We ran DFT (PBE) on Ru2P (Pnma) and found that its magnetization M is 0.00 μB per atom.
We ran r2SCAN+U on orthorhombic Na3MnO4 (Pmn21) and found that its E_form is -1.77 eV per atom.
We ran r2SCAN meta-GGA on Fe2Ni2SiP (P21/m) and found that its magnetization M is 0.00 μB per atom.
We ran r2SCAN meta-GGA on double perovskite NaBa2IO6 and found that its ρ is 5.95 g/cm³, its formation energy with respect to competing phases is -80 meV per atom and its atomisation energy per atom is 4.35 eV per atom.